Q: What does DFT-r2SCAN give for C substituting for O adjacent to La substituting for Zr in monoclinic ZrO2 (space group P21/c) (net charge -1, at the O lattice position having 4 Zr atoms 2.15 to 2.27 Å away)?
A: The Bader charge on a single O atom at 3.1 Å from the defect centre is -1.30 e, the Bader charge on a single O atom at 3.2 Å from the defect centre is -1.29 e, the q_Bader(O) averaged over 2 atoms 3.3 Å from the defect center is -1.33 e, the Bader charge on a single O atom at 3.5 Å from the defect centre is -1.34 e and the Bader charge on a single O atom at 3.6 Å from the defect centre is -1.29 e.

Q: What does DFT-r2SCAN give for Y substituting for Zr adjacent to the O vacancy in ZrSiO4 (space group I41/amd) (in the q = +1 charge state)?
A: The Bader charge on a single O atom at 2.1 Å from the defect centre is -1.51 e, the q_Bader(O) averaged over 3 atoms 2.4 Å from the defect center is -1.51 e, the Bader charge on a single O atom at 2.5 Å from the defect centre is -1.51 e, the Bader charge on a single Si atom at 3.0 Å from the defect centre is 3.19 e, the Bader charge on a single Zr atom at 3.0 Å from the defect centre is 2.74 e and the q_Bader(O) averaged over 2 atoms 3.2 Å from the defect center is -1.50 e.

Task: estimate the DFT-r2SCAN result for Hf substituting for La adjacent to Sr substituting for La in hexagonal La2O3 (net charge -2, at the O lattice position having 4 La atoms 2.37 to 2.45 Å away).
Answer: Bader charge on a single O atom at 1.3 Å from the defect centre -1.39 e, Bader charge on a single O atom at 2.2 Å from the defect centre -1.38 e, Bader charge on a single O atom at 2.3 Å from the defect centre -1.36 e, Bader charge on a single La atom at 2.3 Å from the defect centre 2.07 e, Bader charge on a single O atom at 2.7 Å from the defect centre -1.38 e and Bader charge on a single La atom at 3.0 Å from the defect centre 2.07 e

Q: What does r2SCAN on r2SCAN+rVV10 geometries give for an O atom (in HOZn; bonded to H and Zn, and to Ga of the surface; accepting an H bond from O) of the adsorbed product of the step O-ZnEt* + H2O → O-Zn(OH)* + C2H6 (earlier: ZnEt2 binds at O-H and loses Et as C2H6) on hydroxylated β-Ga2O3(010) (5.8 terminal OH/nm², 5.8 bridging OH/nm²) (adsorbed at an areal density of 0.73/nm²) (remark: the product may have lower forms)?
A: The Bader atomic charge q(O) in the electronic ground state is -1.27 e, the Bader atomic charge q(O) in the core-hole final state, hole charge counted is -0.80 e and the adsorbate's uptake of Bader electrons in response to core ionisation (overstates the charge transfer) is 0.29.

Q: What does r2SCAN on r2SCAN+rVV10 geometries give for a surface O atom (bonded to 2 Ti, and to Si of the adsorbate; 0.2 Å above the adsorbate-free surface's top heavy atom) beside the adsorbed product of the step Si2Cl6 → SiCl3* + SiCl3* (SiCl3 = trichlorosilyl) on bare rutile-phase TiO2 (110) substrate (adsorbed at an areal density of 0.87/nm²) (remark: the product may have lower forms)?
A: The Bader atomic charge q(O) in the electronic ground state is -1.48 e and the Bader atomic charge q(O) in the core-hole final state, hole charge counted is -0.88 e.

Q: What does DFT-r2SCAN give for N substituting for O adjacent to the O vacancy in rhombohedral LaAlO3 (in the q = +3 charge state)?
A: The Bader charge on a single O atom at 1.6 Å from the defect centre is -1.08 e, the Bader charge on a single Al atom at 1.7 Å from the defect centre is 2.46 e, the Bader charge on a single La atom at 2.4 Å from the defect centre is 2.14 e, the Bader charge on a single O atom at 2.4 Å from the defect centre is -1.58 e, the Bader charge on a single La atom at 2.5 Å from the defect centre is 2.15 e and the Bader charge on a single O atom at 2.8 Å from the defect centre is -1.57 e.

Task: estimate the r2SCAN on r2SCAN+rVV10 geometries result for an O atom (bonded to O, and to P of the surface) of intact adsorbed O2 on clean (110) surface of InP (adsorbed at an areal density of 0.68/nm²) (remark: a bond of the surface opens; less sure, as electrons probably drifted into a level that the hole pulls down).
Answer: Bader atomic charge q(O) in the core-hole final state, hole charge counted -0.56 e and adsorbate's uptake of Bader electrons in response to core ionisation (overstates the charge transfer) 0.65

Q: What does DFT-r2SCAN give for Mg on In's site next to Sn on In's site in bixbyite In2O3 (space group Ia-3) (charge 0, on the In site with 6 O at 2.13 to 2.23 Å and the In site with 6 O at 2.18 Å, atom: O with 1 Sn at 2.07 Å, 2 In at 2.15 to 2.23 Å and 1 Mg at 2.30 Å, 2.1 Å from the defect)?
A: The ground-state q_Bader(O) is -1.33 e and the Bader charge difference Δq of O (defective minus pristine crystal) is -0.04 e.

Q: What does r2SCAN on r2SCAN+rVV10 geometries give for an O atom (bonded to Ru) of intact adsorbed RuO4 on bare GaAs(110) (coverage 0.74 per nm²) (remark: partly dissociated, with a bond stretched by over 18%; a bond of the surface opens)?
A: The Bader atomic charge q(O) in the electronic ground state is -0.55 e.

Task: estimate the DFT-r2SCAN result for HfO2 (space group Pca21) (polar orthorhombic structure, axes b < c < a).
Answer: q_Bader(O), site coordinated by 4 Hf + 3 O -1.34 e, QTAIM atomic charge of O surrounded by 3 Hf -1.33 e and QTAIM atomic charge of Hf surrounded by 7 O 2.67 e

Q: What does r2SCAN on r2SCAN+rVV10 geometries give for a surface O atom (bonded to Si, and to Si of the adsorbate; 0.1 Å below the adsorbate-free surface's top heavy atom; one of 2 alike) beside the adsorbed product of the step O-H* + O-SiH2Cl* → (O)2SiH2* + HCl (earlier: SiH2Cl2 binds at O-H and loses Cl as HCl) on Si(100)(2×1) with 0.5 ML OH and 0.5 ML H paired on each dimer, with OH confined to one side of the row (adsorbed at an areal density of 0.85/nm²) (remark: the surface is metastable, as it has a lower form; the product may have lower forms)?
A: The Bader atomic charge q(O) in the electronic ground state is -1.64 e and the Bader atomic charge q(O) in the core-hole final state, hole charge counted is -0.95 e.

Task: estimate the DFT-r2SCAN result for Hf substituting for Ge adjacent to P substituting for Ge in alpha-quartz GeO2 (space group P3121) (charge +1, atom: O with 1 P at 1.52 Å and 1 Hf at 2.01 Å, 1.5 Å from the defect).
Answer: ground-state q_Bader(O) -1.46 e and Bader charge difference Δq of O (defective minus pristine crystal) -0.20 e

Q: What does r2SCAN on r2SCAN+rVV10 geometries give for a surface O atom (bonded to 4 Zn; 0.2 Å below the adsorbate-free surface's top heavy atom) beside the adsorbed product of the step Si2Cl6 → SiCl3* + SiCl3* (SiCl3 = trichlorosilyl) on bare w-ZnO(10-10) (adsorbed at an areal density of 0.75/nm²) (remark: the product may have lower forms)?
A: The Bader atomic charge q(O) in the electronic ground state is -1.26 e and the Bader atomic charge q(O) in the core-hole final state, hole charge counted is -0.80 e.

Q: What does DFT-r2SCAN give for an added O atom (bonded to 3 Hf at 2.07 to 2.11 Å; 3.8 Å into the monoclinic HfO2(010) from the electrode's outer plane) at interstitial O (3.8 Å into the monoclinic HfO2(010) from the electrode's outer plane) in a stack of monoclinic HfO2(010) between Mo(110) electrodes with 5.6 more O per nm² (remark: one small model of the interface; includes a wider rearrangement of the stack; atoms move off their sites)?
A: The net atomic charge of O from Bader analysis of the ground state is -1.34 e and the on-site electron population difference, core-hole state minus ground state, in bands within ~1 eV of E_F is 0.00.